DFT results

## K2TeO3 (P-3), Te on K's site, site 1b at 0 0 0.5
r²SCAN with HSE06 band edges results
unpaired electrons (charge +3): 0.00
unpaired electrons (charge +1): 0.00
unpaired electrons (charge -1): 0.00
unpaired electrons (charge -2): 1
unpaired electrons (charge -3): 0.00

## ZB gallium arsenide, As self-interstitial (As_i)
r²SCAN with HSE06 band edges results
unpaired electrons (charge +2): 1
unpaired electrons (charge +1): 0.00
unpaired electrons (charge 0): 1
unpaired electrons (charge -1): 0.00

## AlSr2BaO4F (I4/mcm, #140), Sr vacancy (V_Sr)
r²SCAN with HSE06 band edges results
remark: further charges may be stable
unpaired electrons (charge -1): 1
unpaired electrons (charge -2): 0.00

## In2BaSe4 (Fddd, #70), Sn at the In position (Sn_In), Wyckoff position 32h (0.12, 0.26, 0.75)
r²SCAN+rVV10 with HSE06 band edges results
unpaired electrons (charge +1): 0.00
unpaired electrons (charge 0): 1
unpaired electrons (charge -1): 0.00

## InAlSb2 (R3m), Sb on In's site
r²SCAN+rVV10 with HSE06 band edges results
unpaired electrons (charge +2): 0.00
unpaired electrons (charge +1): 1
unpaired electrons (charge 0): 0.00

## Ga2Ca3N4 (C2/c, #15), Ca antisite on the Ga site (Ca_Ga)
r²SCAN with HSE06 band edges results
remark: further charges may be stable
unpaired electrons (charge 0): 1
unpaired electrons (charge -1): 0.00

## ordered Cd0.5Zn0.5Se (P-4m2, #115), Se self-interstitial (Se_i)
r²SCAN+rVV10 with HSE06 band edges results
unpaired electrons (charge +1): 1
unpaired electrons (charge 0): 0.00

## ScVO2(SeO3)2 (P21/c), Si on V's site
r²SCAN with HSE06 band edges results
unpaired electrons (charge +1): 0.00
unpaired electrons (charge 0): 1
unpaired electrons (charge -1): 0.00

## Au2CaO4 (I41/a, #88), Li at the Ca position (Li_Ca)
r²SCAN with HSE06 band edges results
remark: further charges may be stable
unpaired electrons (charge 0): 1
unpaired electrons (charge -1): 0.00

## magnesium germanium nitride (I-42d, #122), Li at the Mg position (Li_Mg)
r²SCAN with HSE06 band edges results
remark: further charges may be stable
unpaired electrons (charge 0): 1
unpaired electrons (charge -1): 0.00

## GaF3 (R-3c), interstitial Cu
r²SCAN with HSE06 band edges results
remark: further charges may be stable
unpaired electrons (charge +3): 2
unpaired electrons (charge +2): 1
unpaired electrons (charge +1): 0.00
unpaired electrons (charge 0): 1

## MgSr2H6 (P-3m1, #164), Sc at the Mg position (Sc_Mg)
r²SCAN with HSE06 band edges results
remark: further charges may be stable
unpaired electrons (charge +1): 0.00
unpaired electrons (charge 0): 1

## MgGeTeO6 (P-31c, #163), Ge vacancy (V_Ge)
r²SCAN with HSE06 band edges results
unpaired electrons (charge -2): 0.00
unpaired electrons (charge -3): 1
unpaired electrons (charge -4): 0.00

## polar orthorhombic hafnium oxide (Pca21, #29), Fe at the Hf position (Fe_Hf)
r²SCAN with HSE06 band edges results
unpaired electrons (charge +1): 3
unpaired electrons (charge 0): 4
unpaired electrons (charge -1): 5
unpaired electrons (charge -2): 4
unpaired electrons (charge -3): 3
unpaired electrons (charge -4): 2

## scheelite-type lutetium orthovanadate (I41/a, #88), F at the O position (F_O)
r²SCAN with HSE06 band edges results
unpaired electrons (charge +1): 0.00
unpaired electrons (charge 0): 1

## magnesium sulfide (F-43m, #216), Mg vacancy (V_Mg)
r²SCAN with HSE06 band edges results
unpaired electrons (charge -1): 1
unpaired electrons (charge -2): 0.00

## olivine-type Mg2GeSe4, F at the Se position (F_Se), crystallographic site 8d, x/a = 0.17, y/b = 0.52, z/c = 0.25
r²SCAN with HSE06 band edges results
unpaired electrons (charge +1): 0.00
unpaired electrons (charge 0): 1
unpaired electrons (charge -1): 0.00

## Al2GaAs3 (Cc, #9), As antisite on the Ga site (As_Ga)
r²SCAN with HSE06 band edges results
unpaired electrons (charge +2): 0.00
unpaired electrons (charge +1): 1
unpaired electrons (charge 0): 0.00
unpaired electrons (charge -1): 1

## MgSn2O5 (Cmcm), Cl on O's site, site 8f at 0 0.05 0.12
r²SCAN with HSE06 band edges results
remark: further charges may be stable
unpaired electrons (charge +1): 0.00
unpaired electrons (charge 0): 1

## Rh2O3(II)-type alumina, Si at the Al position (Si_Al)
r²SCAN with HSE06 band edges results
unpaired electrons (charge +1): 0.00
unpaired electrons (charge 0): 1
unpaired electrons (charge -1): 0.00

## SrLi2GeS4 (I-42m, #121), Li vacancy (V_Li)
r²SCAN with HSE06 band edges results
remark: further charges may be stable
unpaired electrons (charge +1): 0.00
unpaired electrons (charge 0): 1
unpaired electrons (charge -1): 0.00

## Ta2Cu3Tl3S8 (C2, #5), Mg at the Cu position (Mg_Cu), Wyckoff site 4c, atomic coordinates 0.13, 0.25, 0.68
r²SCAN+rVV10 with HSE06 band edges results
remark: further charges may be stable
unpaired electrons (charge +1): 0.00
unpaired electrons (charge 0): 1

## Ca2SnO4 (Pbam), interstitial O
r²SCAN with HSE06 band edges results
unpaired electrons (charge +2): 0.00
unpaired electrons (charge +1): 1
unpaired electrons (charge 0): 0.00
unpaired electrons (charge -2): 0.00

## ordered Ga0.125Al0.875N (Cm, #8), Mg at the Al position (Mg_Al), Wyckoff position 2a (0.09, 0, 0.67)
r²SCAN with HSE06 band edges results
remark: further charges may be stable
unpaired electrons (charge 0): 1
unpaired electrons (charge -1): 0.00

## Ca3Al2Si3O12 (Ia-3d), Li on Ca's site
r²SCAN with HSE06 band edges results
remark: further charges may be stable
unpaired electrons (charge 0): 1
unpaired electrons (charge -1): 0.00

## Bi14O36Se5 (C2, #5), O vacancy (V_O), Wyckoff site 4c, atomic coordinates 0.23, 0.22, 0.31
r²SCAN with HSE06 band edges results
remark: further charges may be stable
unpaired electrons (charge +2): 0.00
unpaired electrons (charge +1): 1
unpaired electrons (charge 0): 0.00

## SnZnCu2SeS3 (P1, #1), N at the S position (N_S), Wyckoff position 1a (0.11, 0.65, 0.74)
r²SCAN with HSE06 band edges results
remark: further charges may be stable
unpaired electrons (charge 0): 1
unpaired electrons (charge -1): 0.00

## MgZnS2 (P-4m2), Li on Zn's site
r²SCAN with HSE06 band edges results
remark: further charges may be stable
unpaired electrons (charge 0): 1
unpaired electrons (charge -1): 0.00

## ordered Ba0.25Sr0.75O (Cmmm, #65), Ba self-interstitial (Ba_i)
r²SCAN with HSE06 band edges results
remark: further charges may be stable
unpaired electrons (charge +2): 0.00
unpaired electrons (charge +1): 1

## U3CdNa4N8 (R-3m, #166), Eu at the Na position (Eu_Na), Wyckoff position 3a (0, 0, 0)
r²SCAN with HSE06 band edges results
remark: further charges may be stable
unpaired electrons (charge +2): 6
unpaired electrons (charge +1): 7
unpaired electrons (charge 0): 8

## Ca2NbN3 (C2/c), Ca vacancy
r²SCAN with HSE06 band edges results
unpaired electrons (charge +4): 0.00
unpaired electrons (charge +2): 0.00
unpaired electrons (charge +1): 1
unpaired electrons (charge 0): 0.00
unpaired electrons (charge -2): 0.00

## Ra2B5O9I (Pnn2, #34), Be at the B position (Be_B), Wyckoff site 4c, atomic coordinates 0.18, 0.3, 0.5
r²SCAN with HSE06 band edges results
remark: further charges may be stable
unpaired electrons (charge 0): 1
unpaired electrons (charge -1): 0.00